First-principles data

Compound	Space group	Theory	Remark	Result
Mg2Co2Ga intermetallic	P4/mbm, No. 127	DFT-r2SCAN	metallic, and in good metals electrons carry most of the heat	bulk-to-shear modulus ratio 1.96; longitudinal elastic wave velocity (vl) 5.51 km s⁻¹; shear wave velocity 3.04 km s⁻¹; mean sound velocity vm 3.38 km s⁻¹; Debye temperature (ΘD) 407 K; κL,min 1.1 W/m-K
BaAs2O6	P63/mcm, No. 193	r2SCAN+SOC	-	SOC-induced valence-band spin splitting 0.00 meV; α (VB spin splitting) 0.00 eV Å; conduction-electron spin splitting 0.00 meV; CB spin-splitting coefficient α 0.00 eV Å
aluminum monoxycarbide	P-4m2, No. 115	r2SCAN+SOC	-	r²SCAN energy gap with spin-orbit interaction 1.42 eV
Ni7Pt5 intermetallic	P1, No. 1	DFT-r2SCAN	-	N_3d(EF) of Ni in states/(eV·Ni atom) 0.87; N_5d(EF) of Pt in states/(eV·Pt atom) 0.48
SrPdBi intermetallic	I41md, No. 109	r2SCAN+rVV10	-	distance between the nearest palladium and bismuth atoms 2.68 Å; distance between the nearest strontium and palladium atoms 3.47 Å
ScMoAl intermetallic	Imma, No. 74	DFT-r2SCAN	-	interband contribution to ε2 at 0.5 eV 60; interband contribution to ε2 at 0.75 eV 41; interband contribution to ε2 at 1 eV 43; interband contribution to ε2 at 1.25 eV 33; interband contribution to ε2 at 1.5 eV 23; interband contribution to ε2 at 2 eV 22
GeIrTe	P21/c	DFT-r2SCAN	-	me* (3° from [10−1]) 0.42 mₑ; electron effective mass along [010] 0.43 mₑ; me* (3° from [101]) 0.75 mₑ
Pd3Pt2Zn	Cmmm	DFT-r2SCAN	-	Fermi-level density of states 0.87 per eV per atom
Rb2TiSi3O9	P63/m, No. 176	DFT-r2SCAN	-	O 2p orbital occupancy per atom 5.1; O 2p-band center vs. VBM (occupied states) -2.53 eV
Li2Mg2RuPdSn2	P-4m2, No. 115	DFT-HSE06	-	calculated VBM–CBM gap 0.0 eV
MnPt12Zn3 intermetallic	P4/mmm, No. 123	DFT-r2SCAN	-	distance between the nearest platinum and zinc atoms 2.74 Å; NN Pt–Pt separation 2.75 Å; distance between the nearest manganese and platinum atoms 2.76 Å
lanthanum aluminum germanide	P63/mmc, No. 194	DFT-r2SCAN	-	interband contribution to ε2 at 3 eV 14; interband contribution to ε2 at 5 eV 8.4
TlGdSe2 (thallium gadolinium selenide)	R-3m, No. 166	r2SCAN+rVV10	-	average gadolinium spin moment with its induced spin polarisation included 7 μ_B
AgInGeSe4	I-4	r2SCAN+rVV10	-	calculated direct band gap 1.45 eV
SrYS2	P4/mmm	DFT-r2SCAN	-	formation energy -2.3 eV per atom
strontium tellurate	C2/c, No. 15	DFT-r2SCAN	-	formation energy -1.9 eV per atom
KB3SeO7	P21/c, No. 14	DFT-r2SCAN	-	distance between the nearest boron and oxygen atoms 1.35 Å; distance between the nearest selenium and oxygen atoms 1.63 Å; distance between the nearest potassium and oxygen atoms 2.67 Å
Sr6AgZn2	C2/m	DFT-r2SCAN	-	magnetization M 0.0 μB/atom
Hf5NbN6 (hafnium niobium nitride)	C2/m, No. 12	DFT-r2SCAN	-	luminous transmittance of a 10 nm thick film 38 %; width of the photon-energy range with hyperbolic dispersion 0.00 eV; mean imaginary part of the interband dielectric function from 800 to 2500 nm 63
NaBH4	Pnma	DFT-r2SCAN	-	unsigned quadrupole coupling constant (QCC) of B 0.054 MHz; maximum boron nuclear quadrupole resonance (NQR) frequency 0.028 MHz
Bi2O2(SeO4)	Ccce	DFT-r2SCAN	-	electron effective mass for density of states calculations 0.67 mₑ; effective density of states in the conduction band at room temperature 1.4e+19 per cm³; energy separation between the two lowest conduction bands 0.84 eV; valence-band hole effective mass 2.2 mₑ; m*_DOS,h 5.3 mₑ; effective density of states in the valence band at room temperature 3.1e+20 per cm³
Sb3AsTe3	R-3m	DFT-HSE06	-	calculated E_gap with SO coupling 0.07 eV
Zr4CuAg	P4/mmm	DFT-r2SCAN	-	calculated VBM–CBM gap 0.0 eV
Sc5TiRu6 intermetallic	Cmmm, No. 65	DFT-r2SCAN	-	unscreened free-carrier plasma energy ħω_p 6.69 eV; smallest principal Drude plasma energy ħω_p 6.59 eV; lowest volume plasmon energy Ep 11.13 eV; solar absorptance of an opaque sample 41 %; luminous transmittance of a 10 nm thick film 27 %; width of the photon-energy range with hyperbolic dispersion 0.00 eV
La2Fe5Si4	Fmmm	DFT-r2SCAN	-	m(La) -0.07 μ_B
ScZrPd intermetallic	P4mm, No. 99	DFT-r2SCAN	-	μ0M 0.078 T; spin polarisation P(EF) 14 %
CrMnP (chromium manganese phosphide)	P-62m, No. 189	DFT-r2SCAN	-	intensity reflection coefficient at 450 nm 42 %; intensity reflection coefficient at 550 nm 45 %; intensity reflection coefficient at 633 nm 51 %; intensity reflection coefficient at 650 nm 50 %
WMoSeS3	P3m1	r2SCAN+rVV10	-	hole effective mass mh* in the (001) plane 0.62 mₑ; mh* (∥ c) 6.6 mₑ
RaPtH6 (radium platinum hydride)	R-3m, No. 166	r2SCAN shifted to the HSE06 gap	-	direct optical absorption onset E_onset at 1 μm⁻¹ 4.26 eV; calculated absorption onset relative to the band gap 0.06 eV; direct optical absorption onset E_onset at 10 μm⁻¹ 4.39 eV; direct optical absorption coefficient α at λ = 589 nm 0.00 per μm; photovoltaic efficiency limit of a 0.5 μm film from direct optical transitions 0.0 %
Ti2Mn3Si4 (titanium manganese silicide)	Cmce, No. 64	DFT-r2SCAN	-	μ0M 0.37 T; spin polarisation P(EF) -2 %
TlCr4VS8 (thallium chromium vanadium sulfide)	Cm, No. 8	DFT-r2SCAN	-	distance between the nearest chromium and sulfur atoms 2.35 Å; distance between the nearest vanadium and sulfur atoms 2.36 Å; distance between the nearest thallium and sulfur atoms 3.27 Å
MgTiNi	P4/nmm	DFT-r2SCAN	metallic, and in good metals electrons carry most of the heat	bulk-to-shear modulus ratio 1.87; longitudinal elastic wave velocity (vl) 5.46 km s⁻¹; shear wave velocity 3.05 km s⁻¹; mean sound velocity vm 3.40 km s⁻¹; Debye temperature (ΘD) 404 K; κL,min 1.0 W/m-K